Computed values

r2SCAN+rVV10 gives Ti(0001) on Nb2C(0001) (anti-CdI2 structure) (remark: this method failed its lab check) a contact angle of 0 deg.